Simulation summary

Compound  System  Theory  Remark  Result
MoN(CO)* fragmentation step giving MoN* + CO* on an Mo(110) slab  -  r2SCAN+rVV10//rev-vdW-DF2  the same calculation in rev-vdW-DF2 missed its lab check; the saddle is mainly another motion than the bond's breaking; the top lies below the separated reactants or products  transition-state energy relative to the adsorbed reactant 0.51 eV
cleavage of HCN* into CH* and N* on Ru(0001) with 9.8 CH per nm² preadsorbed  cell cross-section 1.02 nm^2  RPBE//rev-vdW-DF2  -  transition-state energy relative to the adsorbed reactant 0.87 eV; reverse barrier referenced to the products adsorbed separately 1.45 eV; TS energy shift, covered minus clean surface, gas-referenced 0.91 eV